First-principles data

compound  space group  system  theory  remark  density of states at the Fermi level [states/(eV atom)]
Rh  Fm-3m, #225  self-supporting film (orientation (111), thickness 1.76 nm), 8 atomic layers  RPBE on rescaled r2SCAN geometries  the relaxation wasn't fully converged; functionals differ widely on its moments  1.47